First-principles data

At the DFT-r2SCAN level, BBaF$_{5}$ (P2$_{1}$) shows a r2SCAN-calculated ε$_{inf}$ of 2.15.